Calculated properties

NiIr3Sb12 in R-3 was studied in r2SCAN, where its atomic volume equals 25.2 Å^3/atom.

Within PBEsol, Fe$_{6}$La$_{12}$Sn in Im$\bar{3}$ is found to have a heat of formation of 0.00 eV atom⁻¹.

SbSiSe4 in C2/c was studied in r2SCAN+rVV10, where its magnetization M equals 0.00 Bohr magnetons per atom.

Within r2SCAN, the (101) surface of Fr2Nd2MgCdPo6 in Amm2 (remark: perhaps lowered by a distortion) is found to have a surface energy per unit area of 0.28 J/m2.

Within r2SCAN+U+rVV10, Fe$_{4}$In$_{5}$MnO$_{15}$ in Cmcm (remark: the magnetic order is undecided) is found to have a max. atomic moment of 3.85 μB, a μ_0M_s of 0.16 T and an energetic preference for ferromagnetism over the lowest-lying alternative ordering of -188 meV per magnetic atom.

O$_{2}$PtZn in P$\bar{6}$m2 was studied in r2SCAN, where its atomic volume equals 11.3 Å^3/atom.

CaHfGe2 in Pmmn was studied in r2SCAN, where its volumetric mass density equals 7.26 g/cm^3, its signed distance to the hull of all other phases (positive above) equals 111 meV/atom, its E$_{coh}$ per atom equals 4.67 eV atom⁻¹ and its density of states at the Fermi energy equals 0.44 per eV per atom.

Within r2SCAN, calcium acetylide in P$\bar{1}$ is found to have a magnetization M of 0.00 Bohr magnetons per atom.